Calculated properties

HSE06 predicts that a Rh substitutional on Al in aluminum arsenide has a PL band width W(300 K) for electron capture by the +1 state of 0.30 eV.